Simulation summary

monoclinic Ac$_{4}$Be$_{3}$O$_{9}$ (P2$_{1}$) by r²SCAN -> E$_{hull}$ (compound itself excluded from the hull) 32 meV per atom
cubic Rh$_{2}$Th$_{2}$O$_{7}$ (Fd$\bar{3}$m) by r²SCAN -> formation energy from the elements -2.53 eV per atom
CaCu3Rh4O12 (Im-3) by r²SCAN -> formation energy from the elements -1.13 eV per atom
monoclinic Mn$_{2}$Ni$_{3}$Ga(100) slab (C2/m) by r²SCAN -> work function 4.67 eV
tetragonal ScHfN$_{2}$(001) slab (I4$_{1}$/amd) by r²SCAN -> surface formation energy 1.59 J m-2
Lu8Si4O19(O2) (P1) by DD-r2SCANH with spin-orbit coupling -> DD-r²SCANH E$_{g}$(min. direct) − E$_{g}$(fundamental) 0.11 eV
cubic ordered GaSb$_{0.25}$As$_{0.75}$ (P$\bar{4}$3m) by the study of doping limits (r2SCAN+rVV10, against HSE06's band edges) -> CBM energy minus n-type Fermi-level pinning energy -0.53 eV, Fermi-level limit for hole doping, measured upward from the top of the valence band -0.85 eV
trigonal ordered Rb$_{0.0625}$K$_{0.1875}$Li$_{0.75}$NbO$_{2}$ (P$\bar{3}$m1) by r²SCAN -> average volume per atom 10.3 Å3/atom
Mg3CdV4F16 (Cmm2) by r2SCAN+U -> formation energy from the elements -3.24 eV per atom
cubic perovskite KTaO$_{3}$(211) slab by r²SCAN -> ionization potential (IP) 6.67 eV
rhombohedral MgCr$_{2}$O$_{7}$ (R$\bar{3}$m) by HSE -> calculated energy band gap 3.62 eV
tetragonal ordered Mg$_{0.25}$Cd$_{0.25}$Zn$_{0.5}$S (I$\bar{4}$2m) by r²SCAN -> average volume per atom 21.6 Å3/atom
monoclinic Rh$_{3}$GaAs$_{2}$(001) slab (P2$_{1}$/m) by the study of adsorption in HSE06 (starting from r2SCAN+rVV10's structures) -> DFT-HSE06 adsorption energy of atomic carbon 2.45 eV
monoclinic ordered Rb$_{0.5}$KNa$_{0.5}$Mg$_{3}$SnO$_{6}$ (C2/m) by r2SCAN+rVV10 -> total magnetic moment per atom 0.00 μB/atom
orthorhombic Ac$_{2}$PtN$_{3}$ (Immm) by r2SCAN+rVV10 -> D$_{calc}$ 11.36 g/cm^3, cohesive energy 5.71 eV per atom, total DOS at the Fermi energy 0.285 per eV per atom
hexagonal Na$_{3}$RhAu$_{2}$Sn$_{3}$ (P$\bar{6}$2m) by r²SCAN -> average volume per atom 21.3 Å3/atom